low-density a-InGaZnO$_4$ model with ρ = 4.75 g·cm⁻³, O atom (bonded to 3 In and 1 Zn at 1.90 to 2.24 Å), quenched structure 6, no defects; DFT-r2SCAN (remark: such values missed their lab check; a learned potential made the glass); C_Q (e²qQ/h) of ¹⁷O 1.86 MHz; EFG asymmetry parameter η 0.41